First-principles data

| Crystal | Symmetry | Theory | Result |
|---|---|---|---|
| orthorhombic Y₂MgAl₂ | Cmmm | r²SCAN | absorptive part of the interband relative permittivity at 0.5 eV 28; absorptive part of the interband relative permittivity at 0.75 eV 17; absorptive part of the interband relative permittivity at 1 eV 21; absorptive part of the interband relative permittivity at 1.25 eV 25; absorptive part of the interband relative permittivity at 1.5 eV 29; absorptive part of the interband relative permittivity at 2 eV 18 |
| orthorhombic La₂YRu | Pnma | r²SCAN | absorptive part of the interband relative permittivity at 0.5 eV 103; absorptive part of the interband relative permittivity at 0.75 eV 70; absorptive part of the interband relative permittivity at 1 eV 40; absorptive part of the interband relative permittivity at 1.25 eV 34; absorptive part of the interband relative permittivity at 1.5 eV 25; absorptive part of the interband relative permittivity at 2 eV 22 |
| monoclinic ZnGa₅Al₄ | C2/m | r²SCAN | absorptive part of the interband relative permittivity at 0.5 eV 162; absorptive part of the interband relative permittivity at 0.75 eV 95; absorptive part of the interband relative permittivity at 1 eV 65; absorptive part of the interband relative permittivity at 1.25 eV 53; absorptive part of the interband relative permittivity at 1.5 eV 44; absorptive part of the interband relative permittivity at 2 eV 34 |
| orthorhombic Ca₃La₃Au₄ | Amm2 | r²SCAN | absorptive part of the interband relative permittivity at 3 eV 3.3; absorptive part of the interband relative permittivity at 5 eV 6.7 |
| orthorhombic ScNi₅Zn₇ | Imm2 | r²SCAN | absorptive part of the interband relative permittivity at 3 eV 13; absorptive part of the interband relative permittivity at 5 eV 5.6 |
| CuSn2 | Pnma | r²SCAN | absorptive part of the interband relative permittivity at 3 eV 11; absorptive part of the interband relative permittivity at 5 eV 4.1 |
| tetragonal IrPtIn₂ | P4/mmm | r²SCAN | absorptive part of the interband relative permittivity at 3 eV 12; absorptive part of the interband relative permittivity at 5 eV 8.3 |
| monoclinic Ag₅SbS₆ | C2/m | r²SCAN | absorptive part of the interband relative permittivity at 0.5 eV 70; absorptive part of the interband relative permittivity at 0.75 eV 29; absorptive part of the interband relative permittivity at 1 eV 19; absorptive part of the interband relative permittivity at 1.25 eV 11; absorptive part of the interband relative permittivity at 1.5 eV 6.1; absorptive part of the interband relative permittivity at 2 eV 3.7 |